Compound	System	Method	Remark	r_min at 1000 eV [Å]	r_min at 3000 eV [Å]
two-atom system of uncharged Al and Y in free space	lowest electronic state found, head-on collision, by centre-of-mass energy	scalar-relativistic LDA	not checked against measurements	0.506	0.3314